First-principles data

crystal & space group & system & method & bulk modulus [GPa] \\
\hline
FrRbNaSb & P-3m1, #164 & - & DFT (PBEsol) & 12 \\
Sr$_{2}$CdSeO$_{6}$ & Fm-3m, #225 & on the lattice of Ba2CdSeO6 & hybrid DFT (HSE06) & 99 \\